Simulation summary

Sr2ZrGeO6 [Fm-3m]
functional: r²SCAN + spin-orbit coupling
spin-splitting coefficient α for conduction electrons: 0.00 eV Å

Rb2LiScCl6 [Fm-3m]
functional: r²SCAN + spin-orbit coupling
spin-splitting coefficient α for conduction electrons: 0.00 eV Å

Sc(BH4)3 [Fm-3c]
functional: r²SCAN + spin-orbit coupling
spin-splitting coefficient α for conduction electrons: 0.00 eV Å

Sr3AsCl3 [Pm-3m]
functional: r²SCAN + spin-orbit coupling
spin-splitting coefficient α for conduction electrons: 0.00 eV Å

Sr3SbBr3 [Pm-3m]
functional: r²SCAN + spin-orbit coupling
spin-splitting coefficient α for conduction electrons: 0.00 eV Å

Ca3SbBr3 [Pm-3m]
functional: r²SCAN + spin-orbit coupling
spin-splitting coefficient α for conduction electrons: 0.00 eV Å

Ca6TiO8 [Fm-3m]
functional: r²SCAN + spin-orbit coupling
spin-splitting coefficient α for conduction electrons: 0.00 eV Å

Zn3P2 [Ia-3]
functional: r²SCAN + spin-orbit coupling
spin-splitting coefficient α for conduction electrons: 0.00 eV Å

ordered BaHf0.5Zr0.5S3 [Fm-3m]
functional: r²SCAN + spin-orbit coupling
spin-splitting coefficient α for conduction electrons: 0.00 eV Å

CaTa2O6 [Fm-3m]
functional: r²SCAN + spin-orbit coupling
spin-splitting coefficient α for conduction electrons: 0.00 eV Å

Sr2YNbO6 [Fm-3m]
functional: r²SCAN + spin-orbit coupling
spin-splitting coefficient α for conduction electrons: 0.00 eV Å

YScF6 [Fm-3m]
functional: r²SCAN + spin-orbit coupling
spin-splitting coefficient α for conduction electrons: 0.00 eV Å